Computed values

dissociation of BH$_{2}$OC(CF$_{3}$)(CHC(CF$_{3}$)(O))* into hfac* and BH$_{2}$* on the Ru(0001) surface, hfac: hexafluoroacetylacetonate by rev-vdW-DF2 (remark: not checked against measurements) -> ΔE of reaction with adsorbates at infinite separation 0.32 eV
SiH$_{2}$Cl$_{2}$(ads) → SiH$_{2}$Cl(ads) + Cl(ads) on the Mo(321) surface by rev-vdW-DF2 (remark: not checked against measurements) -> ΔE of reaction with adsorbates at infinite separation -3.46 eV